Mo(110), with half a layer of O in threefold hollows (2×1), Cl atom (in Cl4Ta; bonded to Ta; one of 2 alike) of reacted TaCl5 (split into Cl4Ta (on Mo and O) and Cl (on Mo)), coverage 0.89 per nm²
functional: r2SCAN+rVV10
remark: other products may be lower
Cl–Ta bond length: 2.31 Å
vertical distance above the highest heavy atom of the adsorbate-free surface: 3.7 Å

bare α-Al2O3(0001), Cl atom (bonded to Ta, and to Al of the surface; one of 3 alike) of intact adsorbed TaCl5, coverage 0.73 per nm²
functional: r2SCAN+rVV10
Cl–Ta bond length: 2.57 Å
bond length between adsorbate Cl and surface Al: 2.19 Å
vertical distance above the highest heavy atom of the adsorbate-free surface: 2.4 Å

bare Rh(111) slab, Cl atom (bonded to Ta, and to 2 Rh of the surface; one of 2 alike) of intact adsorbed TaCl5, θ = 1.01 nm⁻²
functional: r2SCAN+rVV10
Cl–Ta bond length: 2.59 Å
shortest Cl–Rh bond length to the surface: 2.46 Å
longest Cl–Rh bond length to the surface: 2.56 Å
vertical distance above the highest heavy atom of the adsorbate-free surface: 2.1 Å

bare Ru(0001) slab, Cl atom (in Cl4Ta; bonded to Ta, and to Ru of the surface; one of 3 alike) of the adsorbed product of the step TaCl5 → TaCl4* + Cl*, θ = 0.99 nm⁻²
functional: r2SCAN+rVV10
remark: the product may have lower forms
Cl–Ta bond length: 2.44 Å
bond length between adsorbate Cl and surface Ru: 2.47 Å
vertical distance above the highest heavy atom of the adsorbate-free surface: 2.5 Å

bare Ir(111), Cl atom (bonded to Ta, and to Ir of the surface; one of 4 alike) of intact adsorbed TaCl5, coverage 0.98 per nm²
functional: r2SCAN+rVV10
Cl–Ta bond length: 2.56 Å
bond length between adsorbate Cl and surface Ir: 2.41 Å
vertical distance above the highest heavy atom of the adsorbate-free surface: 2.4 Å

amorphous InGaZnO4 bearing 6.9 OH groups per square nanometer, Cl atom (in Cl4Ta; bonded to Ta; accepting an H bond from O; one of 2 alike) of reacted TaCl5 (split into Cl4Ta (on In and O) and Cl (on Ga)), θ = 0.86 nm⁻²
functional: r2SCAN+rVV10
remark: one small patch, and a learned potential made the glass; the surface is metastable, as it has a lower form; other products may be lower
Cl–Ta bond length: 2.36 Å
H···A contact length of the accepted hydrogen bond (D = O): 2.39 Å
vertical distance above the highest heavy atom of the adsorbate-free surface: 1.7 Å